Simulation summary

| Formula | Space group | System | Functional | Calculated E_g [eV] |
|---|---|---|---|---|
| tetragonal Au1 O4 Re1 | I4₁/a | - | PBEsol+U | 0.8 |
| Bi2O2Se | I4/mmm | -2.4% uniaxial strain along [001] | HSE06@PBE | 1.1 |